{"compound": "BeZrB", "system": "(112̄0)-oriented film, about 8 Å thick (on the ordered crystal's own axes), with Ga for the outermost Be", "method": "r2SCAN", "electronic density of states near the Fermi level (within about 0.2 eV) [states/eV per atom]": 0.434}